Simulation summary

Calculations on VO2F (P1) with r2SCAN yield a formation energy of -2.61 eV per atom.
With r2SCAN, we obtain for AlAu8Ti2 (Immm) an electronic density of states at the Fermi level N(EF) of 0.48 per eV per atom.
Calculations on MnThTe3 (Cmcm) with r2SCAN+rVV10 yield a cell volume per atom of 29.4 Å³/atom.
Calculations on Ti2O6P (C2/m) with r2SCAN+U shifted to the HSE06 gap yield an index of refraction along b at a wavelength of 589 nm of 1.60, a refractive index nearly perpendicular to (100) at a wavelength of 589 nm of 1.82 and a principal refractive index at 589 nm (axis inclined 9° to c) of 2.98.
With r2SCAN+rVV10, we obtain for Zr3Te2S4 (P3m1) a number of electrons in occupied 4d states per Zr atom of 2.7, a number of electrons in occupied 5s states per Te atom of 1.8, a tellurium 5s band centre (filled states only, Fermi level at zero) of -11.20 eV, a number of electrons in occupied 5p states per Te atom of 4.3, a tellurium 5p band centre (filled states only, Fermi level at zero) of -2.69 eV and a number of electrons in occupied 3p states per S atom of 4.6.
Calculations on Ir2Ni5Mo2 (P-1) with r2SCAN yield a nearest-neighbour bond length d(Mo–Ni) of 2.50 Å, a nearest-neighbour bond length d(Ni–Ir) of 2.52 Å and a NN Ni–Ni separation of 2.54 Å.
With HSE06, we obtain for TaRb2SBr5 (I4mm) a computed energy gap of 2.69 eV.
Calculations on Zr2NiS4 (Cm) with r2SCAN shifted to the HSE06 gap yield a refractive index in the long-wavelength limit of 3.69, an electronic part of the relative permittivity (εel) of 13.6, a real part of the complex refractive index at 589 nm of 3.68, a zero-frequency electronic birefringence Δn(0) of 0.091, a birefringence at 589 nm of 0.533 and an absorption threshold for vertical transitions at α = 1 μm⁻¹ of 0.95 eV.
Calculations on MnWV2 (F-43m) with r2SCAN yield a V 3d projected DOS at the Fermi level (states/eV per V atom) of 0.60, a W 5d projected DOS at the Fermi level (states/eV per W atom) of 0.32 and a Mn 3d projected DOS at the Fermi level (states/eV per Mn atom) of 0.35.
With r2SCAN, we obtain for SrSnSiS4 (P21/m) a nearest-neighbour bond length d(Si–S) of 2.08 Å, a nearest-neighbour bond length d(Sn–S) of 2.82 Å and a nearest-neighbour bond length d(Sr–S) of 2.94 Å.
With r2SCAN, we obtain for Al2AuMn (P4/mmm) a Re εr at 633 nm wavelength of -5.2 and a dielectric loss factor ε″ at 633 nm wavelength of 25.
Calculations on La2BaF8 (C2/m) with r2SCAN+SOC yield an electronic band gap at the r2SCAN+SOC level of 7.05 eV.
Calculations on AuPtZr4 (P4/mcc) with r2SCAN yield a modulus of elasticity in shear of 24.1 GPa, a Young's modulus of 68.4 GPa, a ν of 0.42, a ρ_calc of 10.1 g/cm3, a B of 135 GPa and a universal anisotropy factor AU of 4.8.
Calculations on In2Ni9Y (R-3m) with r2SCAN yield a magnetic moment of 0.25 μB/atom.
Calculations on Ni10ScSr (Pmmm) with r2SCAN yield a formation energy of -0.12 eV per atom.
With r2SCAN, we obtain for CuPd2Zr2 (P4/mbm) a mean net atomic charge of Zr from Bader analysis of 1.66 e, a mean net atomic charge of Pd from Bader analysis of -1.45 e and a mean net atomic charge of Cu from Bader analysis of -0.43 e.
With r2SCAN+rVV10, we obtain for BaN2Br2 (P-3m1) a N quadrupolar coupling constant CQ (absolute value) of 5.30 MHz, a highest zero-field quadrupole resonance frequency of the N nuclei of 3.97 MHz, an electric field gradient (EFG) Vzz at bromine nuclei of -3.75 ×10²¹ V/m², an asymmetry parameter of the electric field gradient at Br of 0.00, a Br quadrupolar coupling constant CQ (absolute value) of 28.0 MHz and a highest zero-field quadrupole resonance frequency of the Br nuclei of 14.0 MHz.
Calculations on TaPd2Au2 (C2/m) with r2SCAN yield a bandgap calculated with spin–orbit coupling (SOC) of 0.00 eV.
Calculations on β1-UK2F6 with r2SCAN+U yield a CB1–CB2 separation within the CBM spin channel of 0.00 eV, an effective hole mass for density of states calculations of 39 m₀, a valence-band effective DOS at 300 K of 6.1e+21 cm^-3 and a spacing between the uppermost valence band and the next one of like spin of 0.08 eV.
Calculations on YZr2Zn9 (R-3m) with r2SCAN yield a ρλ along the worst axis of 17.0 ×10⁻¹⁶ Ω m² and a degree of spin polarization of the current of -11 %.
With r2SCAN, we obtain for AlAgPd4 (P4/mmm) an electronic density of states at the Fermi level N(EF) of 0.41 per eV per atom.
With r2SCAN+U, we obtain for RbMn4P3O12 (Pnnm) a magnetic moment of 0.00 μB/atom.
With r2SCAN, we obtain for Hf6GeSb2 (P-62m) an avg. Bader vol. (Hf) of 17.7 Å3, an avg. Bader vol. (Ge) of 22.8 Å3 and an avg. Bader vol. (Sb) of 29.8 Å3.
With r2SCAN, we obtain for Mn2Pd6Sb (C2/m) a bulk modulus B0 of 146 GPa.